DFT results

r²SCAN+D3(BJ) run on ScClIBr [C2] (remark: doubtful) finished: effective mass of electrons = 1.70 m₀
vdW-DF-cx run on Ga2AlB2P5 [R3m] finished: effective mass of electrons = 0.42 m₀
HSE12s run on Au4ZrS4 [I-42m] finished: effective mass of electrons = 0.21 m₀
r²SCAN+D3(BJ) run on KBC [P63/mmc] finished: effective mass of electrons = 0.30 m₀